Computed values

We ran r2SCAN meta-GGA on La2FeZnN (space group P4/mmm) and found that its minimum iron–nitrogen bond distance d_min is 1.84 Å, its minimum lanthanum–nitrogen bond distance d_min is 2.66 Å and its minimum lanthanum–zinc bond distance d_min is 3.23 Å.
We ran r2SCAN meta-GGA on tetragonal Y2Pt4Zn3Ga (space group #115) and found that its minimum platinum–zinc bond distance d_min is 2.45 Å, its minimum platinum–gallium bond distance d_min is 2.54 Å and its minimum yttrium–zinc bond distance d_min is 3.11 Å.
When rhombohedral Sc2CSb (space group #166) is calculated with r2SCAN meta-GGA, the minimum scandium–carbon bond distance d_min is 2.31 Å and the minimum scandium–antimony bond distance d_min is 3.09 Å.
When rhombohedral Sc4Ni2PdCu (space group #166) is calculated with r2SCAN meta-GGA, the minimum scandium–copper bond distance d_min is 2.75 Å, the minimum scandium–nickel bond distance d_min is 2.76 Å and the minimum scandium–palladium bond distance d_min is 2.79 Å.
We ran r2SCAN+rVV10 on rhombohedral AuSn2Te (space group #166) and found that its minimum gold–tin bond distance d_min is 2.82 Å and its minimum tin–tellurium bond distance d_min is 3.13 Å.
We ran r2SCAN meta-GGA on monoclinic Na9AcSi4S12 (space group #5) and found that its minimum silicon–sulfur bond distance d_min is 2.11 Å, its minimum sodium–sulfur bond distance d_min is 2.79 Å and its minimum actinium–sulfur bond distance d_min is 2.99 Å.
When orthorhombic Tl2SrInCl5 (space group #36) is calculated with r2SCAN+rVV10, the minimum indium–chlorine bond distance d_min is 2.83 Å, the minimum strontium–chlorine bond distance d_min is 2.85 Å and the minimum thallium–chlorine bond distance d_min is 3.00 Å.
We ran r2SCAN+rVV10 on triclinic RbPuSn2Br8 (space group #2) and found that its minimum tin–bromine bond distance d_min is 2.70 Å, its minimum plutonium–bromine bond distance d_min is 2.81 Å and its minimum rubidium–bromine bond distance d_min is 3.26 Å.